| formula | space group | system | method | result |
|---|---|---|---|---|
| K₄ZnBi₂ | R-3m | temperature: 600, bands: hse06, carriers: holes, doping: 19 | AMSET without the carriers' screening of phonons (r2SCAN's bands fitted to HSE06's, with spin-orbit coupling) | AMSET hole drift mobility at T = 600 K 3 cm² V⁻¹ s⁻¹; AMSET-calculated p-type mobility at 600 K along the axis with the second-highest mobility 4 cm² V⁻¹ s⁻¹; polar optical phonon (POP) fraction of intrinsic hole scattering at 600 K 97 %; intrinsic hole–polar-phonon scattering rate at 600 K 370.7 per ps; hole mobility at p = 10¹⁹ cm⁻³ and 600 K (AMSET) 3 cm² V⁻¹ s⁻¹; p-type conductivity at p = 10¹⁹ cm⁻³ and 600 K (AMSET) 4 S/cm |
| MgHgCd2Se4 | I-42m | - | AMSET without the carriers' screening of phonons (r2SCAN's bands fitted to HSE06's, with spin-orbit coupling) | AMSET hole drift mobility at T = 600 K 7 cm² V⁻¹ s⁻¹; (S²σ)_max for hole doping (AMSET, T = 600 K) 7.9 μW/(cm K²); Seebeck coefficient calculated with AMSET at 600 K and a hole concentration of 10¹⁹ cm⁻³ 432 μV K⁻¹; maximum p-type thermoelectric figure of merit at 600 K (assumed κL) 0.34; AMSET-calculated p-type mobility at 600 K along the axis with the second-highest mobility 7 cm² V⁻¹ s⁻¹; intrinsic hole–polar-phonon scattering rate at 600 K 258.7 per ps |
| TlCu₂TaTe₄ | C2 | temperature: 600, bands: hse06, carriers: holes, doping: 19 | AMSET without the carriers' screening of phonons (r2SCAN's bands fitted to HSE06's, with spin-orbit coupling) | AMSET hole drift mobility at T = 600 K 6 cm² V⁻¹ s⁻¹; AMSET-calculated p-type mobility at 600 K along the axis with the second-highest mobility 7 cm² V⁻¹ s⁻¹; polar optical phonon (POP) fraction of intrinsic hole scattering at 600 K 98 %; intrinsic hole–polar-phonon scattering rate at 600 K 280.9 per ps; hole mobility at p = 10¹⁹ cm⁻³ and 600 K (AMSET) 6 cm² V⁻¹ s⁻¹; p-type conductivity at p = 10¹⁹ cm⁻³ and 600 K (AMSET) 9 S/cm |
| Cu2ZnGeTe4 | Pc | temperature: 600, bands: hse06, carriers: holes, doping: 19 | AMSET without the carriers' screening of phonons (r2SCAN's bands fitted to HSE06's, with spin-orbit coupling) | AMSET hole drift mobility at T = 600 K 123 cm² V⁻¹ s⁻¹; AMSET-calculated p-type mobility at 600 K along the axis with the second-highest mobility 134 cm² V⁻¹ s⁻¹; polar optical phonon (POP) fraction of intrinsic hole scattering at 600 K 87 %; intrinsic hole–polar-phonon scattering rate at 600 K 23.1 per ps; hole mobility at p = 10¹⁹ cm⁻³ and 600 K (AMSET) 86 cm² V⁻¹ s⁻¹; p-type conductivity at p = 10¹⁹ cm⁻³ and 600 K (AMSET) 138 S/cm |